Simulation summary

SrCa2Zn2In2 (R-3m) by r2SCAN => field gradient Vzz (Sr) -1.37 ×10²¹ V/m², field gradient's asymmetry (Sr) 0.00, quadrupole coupling size (Sr) 10.1 MHz, highest NQR line (Sr) 1.68 MHz, field gradient Vzz (Ca) 1.13 ×10²¹ V/m², field gradient's asymmetry (Ca) 0.00